When Sc2HfZr3Zn6 (I4mm) is calculated with PET-OMat-S (machine-learned potential), the cell volume per atom is 19 Å³ per atom.
When Cr$_5$PtPdNi$_3$ (Amm2, #38) is calculated with PET-OMat-S (machine-learned potential), the cell volume per atom is 12 Å³ per atom.
We ran GGA-PBEsol on ScSnN (P-6m2) and found that its cell volume per atom is 17 Å³ per atom.
When Tl$_2$PbMo$_2$O$_8$ (R-3m, #166) is calculated with GGA-PBEsol, the cell volume per atom is 17 Å³ per atom.